DFT results

Task: estimate the DFT-HSE06 result for Te on Sb's site in CuNiSbS3 [P212121].
Answer: transition level above valence band (+1/0) 0.95 eV and transition level below conduction band (+1/0) 0.47 eV

Task: estimate the DFT-r2SCAN result for the CoRh2Sn(112) surface [I4/mmm] (CoRh2Sn-terminated, with CoRh2Sn beneath).
Answer: work function 4.72 eV